Computed values

With r2SCAN+rVV10, we obtain for a neutral vacant Au site in orthorhombic CuAu (No. 51) (32-atom cell, Cu-rich) (remark: doubtful: it includes the strain energy of another functional's geometry) a formation energy E$_f$ of 1.3 eV. Calculations on Au incorporated on the Ag sublattice in tetragonal Ga$_2$AgLiS$_4$ (No. 82) (1 in 4) with DFT-r2SCAN yield a unit-cell edge length a of 5.650 Å, a lattice parameter c of 10.37 Å, an average nearest-neighbor distance at the 4-coordinate dopant site of 2.515 Å and an atomic volume change ΔΩ/Ω$_0$ of -0.273 %.